First-principles data

* Si in Ia-3, Ge substituting for Si, 1 in 64: LDA (remark: doubtful: it includes the strain energy of another functional's geometry) substitution energy E_sub 0.16 eV
* Ag2KRbTe2 in P-3m1, Pb_Ag defect, 1 of 8 replaced: r2SCAN substitution energy E_sub 1.18 eV
* Sr2OI2 in Ibam, Br substituting for I, 1 in 12: HSE06 substitution energy E_sub -0.52 eV
* RuTa3 in Fm-3m, Fe_Ru defect, 1 of 8 replaced: HSE06 substitution energy E_sub 2.62 eV
* NbAs2 in C2/m, Ni substituting for As (8-fold site), 1 in 24: PBEsol substitution energy E_sub 2.34 eV
* Sc3SiTe2 in C2/m, Se_Te defect (site 2 of 3), 1 of 12 replaced: HSE06 substitution energy E_sub -0.72 eV
* Ga3InN2As2 in Cmm2, O_N defect, 1 of 8 replaced: r2SCAN substitution energy E_sub -2.74 eV
* Al2In2PSb3 in P1, As_Sb defect (site 1 of 3), 1 of 12 replaced: LDA substitution energy E_sub -0.28 eV
* Hf2Ba3O7 in I4/mmm, Sr_Ba defect (9-fold site), 1 of 6 replaced: r2SCAN substitution energy E_sub 0.07 eV
* Ruddlesden–Popper V2Sr3O7, Sc_Sr defect (9-fold site), 1 of 12 replaced: r2SCAN (remark: doubtful) substitution energy E_sub -0.88 eV
* Zr3S5Se in P1, I_Se defect, 1 of 4 replaced: SG4 (remark: doubtful: it includes the strain energy of another functional's geometry) substitution energy E_sub 0.02 eV
* CrAu8 in I4/mmm, Pd substituting for Au (next to 10 Au and 2 Cr), 1 in 24: r2SCAN+rVV10 (remark: doubtful: it includes the strain energy of another functional's geometry) substitution energy E_sub -0.38 eV